## WTeSe/MoSe2 heterobilayer
r2SCAN+rVV10 with HSE06 band edges results
remark: this method failed a lab check: barrier for holes
hole barrier from MoSe2 into WTeSe: -0.203 eV